Simulation summary

r2SCAN ΔSCF on r2SCAN+rVV10 geometries gives a surface Hf atom (bonded to 6 O, and to O of the adsorbate; 0.9 Å below the adsorbate-free surface's top heavy atom; one of 2 alike) beside intact adsorbed CoCp(CO)2 on clean m-HfO2(-111) (coverage 0.76 per nm²) (remark: its lab check passed, but had no case like this; less sure for a transition metal in a compound) an initial-state Hf 4f7/2 chemical shift referenced to the substrate signal of 0.01 eV.